Computed values

PtAg15 (space group P-6m2) by GGA-PBEsol → volume 16.6 Å³/atom
Fe4PtNi (space group P6/mmm), (0001) plane strained biaxially by +2% by PET-OMat-S (machine-learned potential) → volume 11.8 Å³/atom
Au2O (space group Imma) by SevenNet-l3i5 (machine-learned potential) (remark: doubtful: it relaxed to a cell whose proportions differ from the given one's by over 8%) → volume 17.6 Å³/atom
Sr2CdH6 (space group P-3m1) by mBEEF → volume 13.1 Å³/atom